DFT results

With DFT-r2SCAN, we obtain for manganese substituting for nickel at the Σ5 (310)[001] symmetric tilt grain boundary in fluorite NiSi2 (Ni substitutional site, 3.0 Å off the boundary plane, 1 solute/0.92 nm²) (remark: not checked against measurements) an impurity segregation energy with respect to a substitutional lattice site in bulk NiSi2 (negative if bound) of 0.79 eV.
Calculations on the recoil ejection of Ga from the surface of β-Ga2O3(010) (clean, reconstructed surface) (Ga recoil perpendicular to and away from the surface, site 0.29 Å below the outermost atom, 4 Ga–O surface bonds, cell area 1.37 nm², 0 K) with HSE06 on r2SCAN geometries (remark: not checked against measurements) yield a neutral Ga removal energy at frozen geometry of 11.26 eV.
Calculations on a single Ag adatom on Ir(100) with r2SCAN+rVV10 (remark: this method missed its lab check on barriers) yield a hopping diffusion barrier E_hop along the lowest-barrier direction of 0.499 eV.
With RPBE, we obtain for a Si dangling bond (backed by three Si, a model of the Pb1 centre) near the interface of SiO2/Si(001) interface (model 3) (1.0 Å into the Si from interface 1, total charge 0, reaction: Si-H → H in one of that atom's back bonds) (remark: one path at one site in one model; the same calculation in HSE06 missed its lab check) an Ea,fwd of 1.80 eV, an activation energy for the reverse reaction, Ea,r of 0.03 eV and an energy of the final state relative to the initial state of 1.78 eV.
Calculations on vanadium at the aluminum position in sapphire (Al2O3) (1E20 defects/cc, defect charge +2, free-carrier scattering off) with PBEsol (partly with r2SCAN force constants) + T-matrix and Boltzmann transport (remark: the same calculation in r2SCAN missed its lab check on dopants that give free carriers; the defect's scattering is probably a little low) yield a mean phonon-defect scattering rate τ⁻¹ at 2 THz from the force-constant perturbation VK alone of 0.46 ns⁻¹, a mean phonon-defect scattering rate τ⁻¹ at 3 THz from the force-constant perturbation VK alone of 2.6 ns⁻¹, a mean phonon-defect scattering rate τ⁻¹ at 4 THz from the force-constant perturbation VK alone of 10 ns⁻¹, a mean phonon-defect scattering rate τ⁻¹ at 6 THz from the force-constant perturbation VK alone of 110 ns⁻¹, a mean phonon-defect scattering rate τ⁻¹ at 8 THz from the force-constant perturbation VK alone of 130 ns⁻¹ and a mean phonon-defect scattering rate τ⁻¹ at 12 THz from the force-constant perturbation VK alone of 140 ns⁻¹.
Calculations on the gas-phase protolysis Ga(C2H5)2(NH2) + NH3 → Ga(C2H5)(NH2)2 + C2H6 with ωB97M-V//ωB97X-D3(BJ) yield an Eckart tunneling coefficient of the highest-lying transition state at 100 °C of 8.7, an Eckart tunneling coefficient of the highest-lying transition state at 200 °C of 3.2, an Eckart tunneling coefficient of the highest-lying transition state at 300 °C of 2.1 and an Eckart tunneling coefficient of the highest-lying transition state at 400 °C of 1.7.
With DFT-HSE06, we obtain for the (Ga_{In}–Zn_{In}) defect complex in c-In2O3 (charge 0, spin 1/2, on the In site with 6 O at a mean 2.18 Å and the In site with 6 O at a mean 2.19 Å, about C1 symmetry, nucleus: Zn with 5 O at 2.00 to 2.30 Å, part of the defect, 2.66 Å from the atom with the most spin) (remark: a lower, rearranged state exists; the isotropic part lacks core polarization) a smallest-magnitude principal value of the ⁶⁷Zn hyperfine tensor of -14.5 MHz, a ⁶⁷Zn HFC tensor eigenvalue of intermediate magnitude of -17.6 MHz and a ⁶⁷Zn principal hyperfine coupling constant (largest in magnitude) of -18.1 MHz.
Calculations on the (Mg_{Si}–O_{C}) defect complex in 4H-SiC in P63mc (4H polytype, charge +1, spin 1/2, on the hexagonal site of C and the quasi-cubic site of Si, about C1 symmetry, nucleus: C with 4 Si at 1.88 to 1.90 Å, 2.89 Å from the atom with the most spin, the higher in isotropic coupling's size of 2 such) with r2SCAN on HSE06 geometries (remark: in a test radical the isotropic part was over 25% off the all-electron value) yield an A_iso(¹³C) of 16.3 MHz and an axial component b of the carbon-13 hyperfine tensor (A∥ = a + 2b) of 6.75 MHz.